First-principles data

| formula | case | method | remark | ε(0/-1) − E_VBM, a-Y2O3 [eV] | thermodynamic transition level (0/-1), energy below the conduction band minimum of amorphous Y2O3 [eV] | ε(0/-1) − E_VBM, a-SiO2 [eV] | thermodynamic transition level (0/-1), energy below the conduction band minimum of amorphous SiO2 [eV] |
|---|---|---|---|---|---|---|---|
| hydrogen interstitial near the heterointerface of an amorphous Y2O3 film on amorphous SiO2 | 3.9 Å inside a-SiO2 from interface 1, coordinated by 1 O (q = +1) or 1 Si (q = -1) | HSE06 | one site in one model; a metastable level; its depth differs with its charge; this method missed its lab check | 2.25 | 2.91 | 3.67 | 3.80 |